Calculated properties

[DFT-PBEsol] Cd2SSe(110) surface (P4/mmm), 5.5 Å film: conduction band minimum below the vacuum level = 4.65 eV
[DFT-PBE] TiWAl4(010) surface (Amm2), 5.8 Å film: γ_surf = 1.76 J/m²
[HSE06@PBE] MgTa2O6 (P42/mnm), (001) surface, 4.6 Å film: ionization energy = 8.60 eV
[DFT-PBE] IrSn2 (Fm-3m): average DOS within approximately ±0.4 eV of the Fermi level = 0.446 states/eV per atom
[DFT-PBE] Sc2AlN3(001) surface (Immm), 18.5 Å film: computed electronic band gap = 0.69 eV
[PET-OMat-S (machine-learned potential)] Al3As2Sb (I-4m2): Voigt–Reuss–Hill shear modulus = 34.33 GPa, Young's modulus E in the Hill approximation = 86.52 GPa
[DFT-HSE06] SnSiC2 (P3m1): computed largest E_g near the Fermi energy = 1.863 eV, computed E_LUMO − E_HOMO = 1.863 eV
[HSE06@PBE] Ga2S3(11-20) surface (R-3), 9.3 Å film (remark: doubtful: the cells may differ in a second way, such as a distortion that only some of them made, so their differences needn't come from the stated change): computed smallest direct gap = 2.002 eV; vs expt.: bulk Ga2S3 (Cc): band gap = 3.2 eV